CsRbPtC2 (space group P3m1), temperature: 300, carriers: holes, doping: 19 | strained cells' stresses (r2SCAN+rVV10) | longitudinal modulus used as AMSET input 63 GPa
tetragonal PbTiO3 (space group P4mm), temperature: 300, bands: hse06, carriers: holes, doping: 19 | strained cells' stresses (r2SCAN+rVV10) | longitudinal modulus used as AMSET input 160 GPa
β-TeO2 (space group Pbca), temperature: 300, bands: hse06, carriers: holes, doping: 19 | strained cells' stresses (r2SCAN) | longitudinal modulus used as AMSET input 51 GPa
β-InSe (space group P63/mmc) | strained cells' stresses (r2SCAN+rVV10) | longitudinal modulus used as AMSET input 48 GPa
MgIBr (space group R3m) | strained cells' stresses (r2SCAN+rVV10) | longitudinal modulus used as AMSET input 35 GPa
γ-palladium(II) chloride (space group P2_1/c), temperature: 300, bands: hse06, carriers: holes, doping: 19 | strained cells' stresses (r2SCAN+rVV10) | longitudinal modulus used as AMSET input 46 GPa
MgBeGeSe4 (space group I-4), temperature: 300, carriers: holes, doping: 19 | strained cells' stresses (r2SCAN+rVV10) | longitudinal modulus used as AMSET input 78 GPa
orthorhombic silicon diphosphide (space group Pbam), temperature: 300, bands: hse06, carriers: holes, doping: 19 | strained cells' stresses (r2SCAN) | longitudinal modulus used as AMSET input 38 GPa